When the Li$_{i}$–Zr$_{Si}$ pair in low quartz (silica) (charge 0, spin 1/2, about C2 symmetry, nucleus: O with 1 Si at 1.59 Å and 1 Zr at 1.95 Å, 1.95 Å from the atom with the most spin, mean of 2 alike) is calculated with DD-PBE0 on HSE06 geometries, the Fermi contact hyperfine coupling a$_{iso}$ of ¹⁷O is 6.10 MHz, the uniaxial hyperfine constant b of the oxygen-17 nucleus (A∥ = a + 2b) is -1.40 MHz, the nuclear quadrupole coupling constant of ¹⁷O is -2.57 MHz and the ∫(ρ↑ − ρ↓) dV over the atom's Voronoi cell is 0.029 electrons.